Computed values

compound, symmetry, case, method, remark, result, measured
YCoGe, #129, -, LDA, -, DOS near EF (about ±0.4 eV) 0.934 states/eV per atom, -
SrRh2Zn, #166, -, optPBE-vdW, -, softest optical mode frequency at q = 0 (negative if unstable) 49.10 cm-1, -
GaB2Sb3, Imm2, -, rVV10, -, ΔEf 0.33 eV atom⁻¹, -
Ba2Ca2SiGeTe8, Pm, -, LDA, -, theoretical bandgap 0.40 eV, -
CsRbK2Se2, #99, -, LDA, -, average volume per atom 34.7 A^3/atom, -
Sr2HgO2Cl2, #12, -0.5% isotropic strain within the (001) plane, HSE06, -, theoretical bandgap 5.00 eV, -
ordered Sc0.2In0.8N, #119, -, HSE06, -, theoretical Eg^dir 1.259 eV, -
AlN, Fm-3m, -, PET-OMat-S (machine-learned potential), -, orientation-averaged phonon thermal conductivity at room temperature 56.81 W m-1 K-1; mean κ_lat of the monoisotopic crystal at room temperature 56.84 W m-1 K-1, "AlN (phase not stated): thermal conductivity = 185 W/(m K) (ceramic, sintered with 5% YF3, yttrium aluminate second phase)"
LaYCd2, #225, -, WC, doubtful: it includes the strain energy of another functional's geometry, ΔEf -0.32 eV atom⁻¹, -
rhombohedral Bi2Te3, #166, -, rev-vdW-DF2, -, softest optical mode frequency at q = 0 (negative if unstable) 40.77 cm-1, -
ordered CdS0.2Se0.8, #82, -, HISS, -, electron band mass 0.14 m_e, -
Sr2Cu3O5, #65, -, HISS+SOC, -, theoretical bandgap 0.00 eV, -